crystal, space group, system, functional, remark, result
tetragonal In₅Ga₂As₇, I4̄m2, "neutral antisite Ga on the In sublattice (site 1 of 3), 28 atoms/cell", r2SCAN, -, calculated highest occupied to lowest unoccupied eigenvalue gap 0.136 eV
4H-ZnS, -, "Bi on the S site (site 2 of 2), on 1 of 16 sublattice sites", HSE06, -, calculated highest occupied to lowest unoccupied eigenvalue gap 0.000 eV
La4MnOSe6, P63mc, "Sr substituting for La (site 1 of 2), 1 in 8", MN15, doubtful, calculated highest occupied to lowest unoccupied eigenvalue gap 0.000 eV
orthorhombic LiH₂SeI, Pmma, "neutral I vacancy, 40 atoms/cell", CAM-B3LYP, -, calculated highest occupied to lowest unoccupied eigenvalue gap 4.138 eV; net magnetic moment of the simulation cell (spin only) 1 μB; largest on-site spin moment 0.245 μB
Ga5AlAs2Sb4, Pmm2, "neutral As-on-Ga antisite (site 1 of 5), 24-atom cell", DD-PBE0, "doubtful: the moment doesn't fit the electron count, so bands are partly filled on this k-mesh", calculated highest occupied to lowest unoccupied eigenvalue gap 0.000 eV; net magnetic moment of the simulation cell (spin only) 0.691 μB; largest on-site spin moment 0.068 μB
Rb5Co2O4, P-1, "Fe substituting for Co (3-fold site), 1 in 8", HSE06, -, calculated highest occupied to lowest unoccupied eigenvalue gap 2.287 eV; net magnetic moment of the simulation cell (spin only) 21 μB; largest on-site spin moment 3.283 μB
InGaAl6N8, P3m1, "Si substituting for Al (site 5 of 6), 16.7% Si", PBEsol+D3(BJ), -, calculated highest occupied to lowest unoccupied eigenvalue gap 0.000 eV
triclinic BiTaO₄, P1̄, "Ni on the Bi site (site 2 of 2), Ni doping level: 25%", TASK, -, calculated highest occupied to lowest unoccupied eigenvalue gap 0.804 eV
monoclinic In₅GaPSb₅, Cm, -, PBEsol, -, calculated highest occupied to lowest unoccupied eigenvalue gap 0.000 eV
β-V₂O₅, -, "Ge on the O site (site 5 of 5), on 1 of 20 sublattice sites", HSE06+D3(BJ), -, calculated highest occupied to lowest unoccupied eigenvalue gap 1.023 eV; net magnetic moment of the simulation cell (spin only) 4 μB; largest on-site spin moment 1.107 μB
orthorhombic Ga₄N₃P, Pmn2₁, "neutral N vacancy (site 2 of 2), 32 atoms/cell", HSE06, -, calculated highest occupied to lowest unoccupied eigenvalue gap 0.000 eV
elpasolite Cs₂NaBiCl₆, -, "S on the Cl site, on 1 of 18 sublattice sites", HISS, doubtful: the cell's symmetry or starting geometry may have kept it from a lower structure, calculated highest occupied to lowest unoccupied eigenvalue gap 0.000 eV